Calculated properties

LDA run on orthorhombic NbW3C4 (space group Fmm2) (remark: doubtful: it includes the strain energy of another functional's geometry) finished: energy of mixing ΔE_mix (reference states: WC and NbC, both in space group P-6m2) = 1.873 meV/atom
BEEF-vdW run on orthorhombic NbWC2 (space group Imm2) (remark: doubtful: it includes the strain energy of another functional's geometry) finished: energy of mixing ΔE_mix (reference states: WC and NbC, both in space group P-6m2) = 8.601 meV/atom